BaIrGa2 (No. 166) by r2SCAN -> E_f -0.6 eV atom⁻¹
GaAl2As3 (C222) by PBEsol -> E_f -0.4 eV atom⁻¹